crystal & symmetry & system & functional & result & lab value \\
\hline
As$_{4}$Se$_{3}$ & R-3m & Ge$_{\mathrm{As}}$ defect (3-fold site), 1/16 substitution & r2SCAN+D3(BJ) & lattice constant a 3.754 Å; lattice constant c 39.14 Å; mean distance from the doped site to its 3 nearest neighbours 2.520 Å; change in volume per atom -0.362 % & - \\
FeF2 & Pa-3 & - & r²SCAN & lattice constant a 5.092 Å & - \\
B2 CuPd & - & Hf$_{\mathrm{Pd}}$ defect, 1/16 substitution & r²SCAN & lattice constant a 2.991 Å; mean distance from the doped site to its 8 nearest neighbours 2.663 Å; change in volume per atom 1.113 % & - \\
RhNiGe4 & C2/m & - & r²SCAN & lattice constant a 7.058 Å; lattice constant b 4.091 Å; lattice constant c 7.105 Å; density 7.761 g/cm³; mean distance to the nearest neighbour 2.473 Å; mean distance from Ge to its 4 nearest neighbours 2.505 Å & - \\
AlTi$_{2}$C MAX phase & - & Y$_{\mathrm{Ti}}$ defect, 1/16 substitution & r²SCAN & lattice constant a 3.087 Å; lattice constant c 13.86 Å; mean distance from the doped site to its 3 nearest neighbours 2.362 Å; change in volume per atom 3.178 % & - \\
In$_{2}$AuSrGe & I4mm & - & PBEsol & lattice constant a 4.517 Å; lattice constant c 11.80 Å & - \\
trirutile-type Ta$_{2}$NiO$_{6}$ & - & Sn$_{\mathrm{Ta}}$ defect, 1/8 substitution & r²SCAN & lattice constant a 4.716 Å; lattice constant c 9.101 Å; mean distance from the doped site to its 6 nearest neighbours 2.055 Å; change in volume per atom -0.297 % & - \\
Pd$_{2}$USi$_{2}$ & Fmmm & Zn$_{\mathrm{Pd}}$ defect, 1/12 substitution & PBEsol & lattice constant a 5.659 Å; lattice constant b 5.656 Å; lattice constant c 10.25 Å; mean distance from the doped site to its 4 nearest neighbours 2.475 Å; change in volume per atom 0.066 % & - \\
Sn$_{2}$Ir & Fm-3m & - & r²SCAN & lattice constant a 6.368 Å & a = 6.34 Å (cF12) \\
AgLaCs$_{2}$I$_{6}$ & - & (10-10)-oriented film, roughly 7 angstroms thick & PBEsol & lattice constant a 7.055 Å; lattice constant b 8.362 Å; mean distance to the nearest neighbour 3.193 Å; height between the outermost atoms 4.866 Å & - \\
A15 SnTa$_{3}$ & - & Co$_{\mathrm{Sn}}$ defect, 12.5% Co substitution & r²SCAN & lattice constant a 5.267 Å; mean distance from the doped site to its 12 nearest neighbours 2.868 Å; change in volume per atom -1.586 % & - \\
Hg$_{3}$As$_{2}$Cl$_{2}$ & P-1 & - & r2SCAN+D3(BJ) & lattice constant a 4.385 Å; lattice constant b 5.967 Å; lattice constant c 8.346 Å & - \\
AuKTe & P6$_{3}$/mmc & Pb$_{\mathrm{Au}}$ defect, 12.5% Pb substitution & r²SCAN & lattice constant a 4.768 Å; lattice constant c 9.912 Å; mean distance from the doped site to its 3 nearest neighbours 3.035 Å; change in volume per atom 3.598 % & - \\
Pb7Se4Te3 & Immm & - & r²SCAN & lattice constant a 4.468 Å; lattice constant b 6.355 Å; lattice constant c 31.34 Å & - \\
ordered Hf$_{0.8}$Zr$_{0.2}$S$_{2}$ & P-3m1 & In$_{\mathrm{Hf}}$ defect (site 2 of 2), 1/12 substitution & r2SCAN+D3(BJ) & lattice constant a 3.644 Å; lattice constant c 29.14 Å; mean distance from the doped site to its 6 nearest neighbours 2.624 Å; change in volume per atom -0.343 % & - \\
SnY$_{4}$PTe$_{2}$ & P2/m & S$_{\mathrm{Te}}$ defect (site 1 of 2), 1/8 substitution & r²SCAN & lattice constant a 7.388 Å; lattice constant b 4.252 Å; lattice constant c 7.464 Å; mean distance from the doped site to its 6 nearest neighbours 3.048 Å; change in volume per atom -1.544 % & - \\
AgAuAl2 & P-1 & - & r²SCAN & lattice constant a 6.309 Å; lattice constant b 6.545 Å; lattice constant c 6.574 Å; density 8.799 g/cm³; mean distance to the nearest neighbour 2.620 Å; mean distance from Ag to its 11 nearest neighbours 2.854 Å & - \\
ordered Si$_{0.5}$Ge$_{0.5}$ & Pmm2 & P$_{\mathrm{Si}}$ defect (site 3 of 5), 1/16 substitution & r²SCAN & lattice constant a 3.939 Å; lattice constant b 15.64 Å; lattice constant c 5.529 Å; mean distance from the doped site to its 4 nearest neighbours 2.386 Å; change in volume per atom -0.339 % & - \\
AuPdPt$_{2}$Mg$_{4}$ & R-3m & Ga$_{\mathrm{Pt}}$ defect, 1/8 substitution & r²SCAN & lattice constant a 4.503 Å; lattice constant c 22.09 Å; mean distance from the doped site to its 8 nearest neighbours 2.828 Å; change in volume per atom 0.965 % & - \\
HgAg$_{2}$GeS$_{3}$Te & Cm & Bi$_{\mathrm{Te}}$ defect, 1/4 substitution & r²SCAN & lattice constant a 8.404 Å; lattice constant b 7.995 Å; lattice constant c 7.198 Å; mean distance from the doped site to its 4 nearest neighbours 2.836 Å; change in volume per atom -0.079 % & - \\
SnCuAuAg & - & (010)-oriented film, ≈9-Å-thick layer, indices in the ordered crystal's lattice basis & PBEsol & lattice constant a 5.679 Å; lattice constant b 5.861 Å; mean distance to the nearest neighbour 2.727 Å; height between the outermost atoms 7.015 Å & - \\
Li$_{3}$PS$_{4}$ & Pmn2$_{1}$ & Sb$_{\mathrm{S}}$ defect (site 1 of 3), 1/16 substitution & HSE06 & lattice constant a 7.616 Å; lattice constant b 6.764 Å; lattice constant c 6.273 Å; mean distance from the doped site to its nearest neighbour 2.468 Å; change in volume per atom 2.697 % & - \\
SnPb$_{6}$PTe$_{6}$ & P1 & near pair & r²SCAN & lattice constant a 10.20 Å; lattice constant b 10.34 Å; lattice constant c 10.47 Å; shortest distance between the two P atoms 4.333 Å & - \\
BaMgAg & Pnma & - & r²SCAN & lattice constant a 8.088 Å; lattice constant b 4.899 Å; lattice constant c 9.325 Å; density 4.845 g/cm³; mean distance to the nearest neighbour 3.051 Å; shortest distance between two atoms 2.876 Å & - \\